Computed values

r2SCAN meta-GGA run on CCuHf2 (P6_3/mmc, No. 194) finished: density of states within about 0.2 eV of the Fermi level = 0.619 states/eV per atom
HISS run on Ni2GaAl (P63/mmc) finished: density of states within about 0.2 eV of the Fermi level = 0.296 states/eV per atom
DFT-LDA run on Ru2TiY (P4/mmm, No. 123) finished: density of states within about 0.2 eV of the Fermi level = 0.503 states/eV per atom, mean Fermi velocity = 5.711 10⁵ m/s
optB88-vdW run on RuNiCu (I4mm) finished: density of states within about 0.2 eV of the Fermi level = 1.281 states/eV per atom, mean Fermi velocity = 2.753 10⁵ m/s
DFT-LDA run on Ir3Mo (P6_3/mmc, No. 194) finished: density of states within about 0.2 eV of the Fermi level = 0.554 states/eV per atom
optB86b-vdW run on SnVZr (I4/mmm, No. 139) finished: density of states within about 0.2 eV of the Fermi level = 0.652 states/eV per atom
TM run on NiP2Y (I-4m2, No. 119) finished: density of states within about 0.2 eV of the Fermi level = 0.317 states/eV per atom, mean Fermi velocity = 6.036 10⁵ m/s
vdW-DF-cx run on BaCa2Zn (P4/mmm, No. 123) finished: density of states within about 0.2 eV of the Fermi level = 1.093 states/eV per atom, mean Fermi velocity = 2.785 10⁵ m/s